Computed values

BrCdI5InRb [P1] by MACE-MPA-0+D3(BJ) (machine-learned potential) (remark: doubtful: it relaxed to a cell whose proportions differ from the given one's by over 8%) -> transverse speed of sound in a polycrystal 0.977 km/s, elastic Debye temperature 95.23 K
Ba2CaIn2Sb4 [C2/m], (010) facet, 5.1 Å film by DFT (PBEsol) -> surface energy 0.60 J/m²
AlSeSi [C2/m] by r²SCAN+rVV10 -> volume 23.4 Å³ per atom
InNi9Sn2 [P4/mmm] by DFT (r2SCAN) -> density of states within about 0.4 eV of the Fermi level 0.718 states/eV per atom, spin polarisation near the Fermi level -31.14 %, largest spin moment on one atom 0.342 μB
BC4N4Tl [C2/c], substitutional germanium impurity at the carbon site (Ge_C), 1 in 16 by optB88-vdW -> calculated widest gap near the Fermi level 2.841 eV, calculated gap between filled and empty levels 2.841 eV
Au2Ti [I4/mmm], substitutional molybdenum impurity at the gold site (Mo_Au), 1 in 18 by vdW-DF2 -> density of states within about 0.4 eV of the Fermi level 0.666 states/eV per atom, spin polarisation near the Fermi level 9.44 %, net spin moment of the cell 1.614 μB, largest spin moment on one atom 0.501 μB
FeRuZn6 [Cmcm] by PET-OMat-S (machine-learned potential) (remark: not the ground state) -> formation energy -0.08 eV per atom
CsMgTlTe2 [C2/m] by optPBE-vdW (remark: doubtful: it includes the strain energy of another functional's geometry) -> formation energy -0.84 eV per atom
Sc3Ni2In4 [P-6], Ga substituting for In (11-fold site), 1 in 12 by PET-OMat-S (machine-learned potential) -> substitution energy -0.38 eV
Mn4Nb5Ru [P4/mmm], (110) facet, 4.3 Å film by DFT (PBEsol) -> density of states within about 0.2 eV of the Fermi level 1.180 states/eV per atom, spin polarisation near the Fermi level -23.42 %, largest spin moment on one atom 1.680 μB
Ir3Se2Te4 [C2/m], (110) facet, 3.9 Å film by DFT-LDA (remark: doubtful: it includes the strain energy of another functional's geometry) -> surface energy 1.15 J/m²
AsNbOY [P4/nmm], neutral yttrium antisite on the niobium site (Y_Nb), 32-atom cell, from the pure elements by DFT-LDA (remark: doubtful: it includes the strain energy of another functional's geometry) -> formation energy 0.25 eV
Cu3ScIn2O6 [C2/m] by MACE-MPA-0 (machine-learned potential) -> bulk modulus 120 GPa
CaWO4 [I41/a], Mg substituting for Ca, 25% Mg by hybrid DFT (HSE06) -> calculated widest gap near the Fermi level 5.537 eV, calculated gap between filled and empty levels 5.537 eV
double perovskite AlO6Sr2Ta, substitutional platinum impurity at the tantalum site (Pt_Ta), 1 in 4 by DFT (r2SCAN) -> net spin moment of the cell 0.999 μB, largest spin moment on one atom 0.355 μB
Sc4TiIr5 [P4/mmm], V substituting for Ti, 1 in 4 by DFT (PBEsol) -> lattice constant a 3.075 Å, lattice constant c 16.80 Å, mean distance from the doped site to its 8 nearest neighbours 2.645 Å, change in volume per atom -0.305 %